Computed values

Calculations on BaGeMg (P4/nmm, tetragonal) with DFT (r2SCAN) yield a formation energy per atom of -0.65 eV per atom.

Calculations on a Fe_i center in La2O4Zn (Pnma, orthorhombic) with DFT (r2SCAN) yield a M_tot(host cell + one Fe atom) − M_tot(host cell) of 4 μB.

With r²SCAN, against HSE06's band edges, we obtain for a Co_i center in Al2SiTe (I-42d, tetragonal) an E_C − E_D of 0.54 eV, an acceptor ionization energy ΔE_A from the valence band edge of 1.57 eV and a depth ΔE of the deepest defect level from the closer of E_c and E_v of 0.54 eV.

With DFT (r2SCAN), we obtain for Al8Ca3O16Os (P1, triclinic) a volume per atom of 10.4 Å³ per atom.